DFT results

formula  system  functional  remark  TS energy relative to separated reactants [eV]  ΔE_TS = E_TS(with inhibitor) − E_TS(without inhibitor), best site on each surface [eV]
bare TiN(100)  reaction Ru(PhEt)(Et-chd) → Ru(PhEt)* + Et-chd* (Ru(PhEt)(Et-chd) = (1-ethyl-1,4-cyclohexadiene)(ethylbenzene)ruthenium) at a full inhibitor layer of bis(dimethylamino)dimethylsilane (bound by SiMe2(NMe2)2 → SiC4H12N* + C2H6N*; 1.1 per nm²), 1.78 nm² cell  rev-vdW-DF2//r2SCAN+rVV10  not checked against measurements; a spectator ligand has slipped on or left its metal; a structure isn't fully relaxed; from a constrained structure, not a true saddle  2.25  1.86